Y2HfP3 in P-3m1, neutral He at an interstitial site, vs. pure elements, 24 atoms/cell | r²SCAN+SOC (remark: doubtful: it includes the strain energy of another functional's geometry) | ΔEf: 2.2 eV